Within r2SCAN, the (1-11) surface of Ca4Co3C5 in P-1 is found to have a surface formation energy of 1.1 J/m2.
Within r2SCAN, a (130)-oriented surface of scandium digermanide in Cmcm is found to have a surface formation energy of 1.1 J/m2.
The (11-20) surface of Chevrel-phase YMo6S8 in R-3 was studied in r2SCAN, where its surface formation energy equals 0.6 J/m2.
A (100)-oriented surface of BST50 in P4/mmm was studied in r2SCAN, where its surface formation energy equals 1.2 J/m2.
A (110)-oriented surface of Hf1 O1 Zr1 in Pmn2₁ was studied in r2SCAN, where its surface formation energy equals 1.8 J/m2.
Within r2SCAN+rVV10, the (111) surface of N2O in Pnma is found to have a surface formation energy of 0.1 J/m2.
Within r2SCAN+rVV10, a (20-1)-oriented surface of As1 In3 S3 in Cm (remark: may be polar) is found to have a surface formation energy of 0.6 J/m2.
A (20-1)-oriented surface of Bi4 S1 Te5 in Cm was studied in r2SCAN+D4, where its surface formation energy equals 0.4 J/m2.